{"formula": "Bi2 In4 Se9", "sg": "P21/m, No. 11", "xc": "r2SCAN+rVV10", "net moment [μB per atom]": 0.00}
{"formula": "ordered Mg0.5Hg0.5SnP2", "sg": "I-4, No. 82", "xc": "r²SCAN", "net moment [μB per atom]": 0.00}
{"formula": "cubic double perovskite Sr2AlSbO6", "xc": "r2SCAN+rVV10", "net moment [μB per atom]": 0.00}
{"formula": "Cu1 N4 Ti6", "sg": "R-3m, No. 166", "xc": "r²SCAN", "remark": "the magnetic order is undecided", "net moment [μB per atom]": 0.05}
{"formula": "AgPN2", "sg": "I-42d", "xc": "r2SCAN+rVV10", "net moment [μB per atom]": 0.00}
{"formula": "Ga5 Ir2", "sg": "C2/c, No. 15", "xc": "r²SCAN", "net moment [μB per atom]": 0.00}
{"formula": "Ba1 Ni1 Si1", "sg": "P21/c, No. 14", "xc": "r²SCAN", "net moment [μB per atom]": 0.00}
{"formula": "Ca3 Ga3 N5", "sg": "P-1, No. 2", "xc": "r2SCAN+rVV10", "net moment [μB per atom]": 0.00}
{"formula": "Fe1 H1 Li3 O8 P2", "sg": "P-1, No. 2", "xc": "r2SCAN+U", "net moment [μB per atom]": 0.00}
{"formula": "Bi1 Mn1 O3", "sg": "Pnma, No. 62", "xc": "r²SCAN", "net moment [μB per atom]": 0.80, "lab value": "Bi1 Mn1 O3 (phase not stated): saturation moment per atom 0.72 μB (polycrystal, bulk)"}
{"formula": "Ag1 Gd1 Te2", "sg": "P-421m, No. 113", "xc": "r2SCAN+rVV10", "net moment [μB per atom]": 0.00}
{"formula": "As8 Cd7 Hf1 Sb8 Sn8", "sg": "P1, No. 1", "xc": "r2SCAN+rVV10", "net moment [μB per atom]": 0.00}
{"formula": "Hg27SeS26", "sg": "F-43m", "xc": "HSEsol", "net moment [μB per atom]": 0.00}
{"formula": "ScZn15Ge16P32", "sg": "I-4", "xc": "r²SCAN", "remark": "the magnetic order is undecided", "net moment [μB per atom]": 0.01}
{"formula": "cubic BaTiO3", "sg": "Pm-3m", "xc": "r²SCAN", "net moment [μB per atom]": 0.00}
{"formula": "Ni7 Pd1 Si8", "sg": "P-1, No. 2", "xc": "r²SCAN", "net moment [μB per atom]": 0.00}
{"formula": "B1 Cu1 Hg2 Se4", "sg": "I-4, No. 82", "xc": "HSEsol", "net moment [μB per atom]": 0.00}
{"formula": "Ba3 P6 Si4", "sg": "P21/m, No. 11", "xc": "HSE", "net moment [μB per atom]": 0.00}
{"formula": "Cr1 Li4 O5", "sg": "P-1, No. 2", "xc": "r2SCAN+rVV10", "net moment [μB per atom]": 0.00}
{"formula": "olivine-type Mn2SiS4", "sg": "Pnma", "xc": "r²SCAN", "net moment [μB per atom]": 0.00}
{"formula": "VCoGe", "sg": "Pnma", "xc": "r²SCAN", "net moment [μB per atom]": 0.00}
{"formula": "Cu2 Ge1 S3 Te1 Zn1", "sg": "Cm, No. 8", "xc": "r²SCAN", "net moment [μB per atom]": 0.00}
{"formula": "Ga4 Mn3", "sg": "P4/mmm, No. 123", "xc": "r²SCAN", "net moment [μB per atom]": 0.50}
{"formula": "Bi1 Ca1 Mg1", "sg": "P4/nmm, No. 129", "xc": "r2SCAN+rVV10", "remark": "the magnetic order is undecided", "net moment [μB per atom]": 0.30}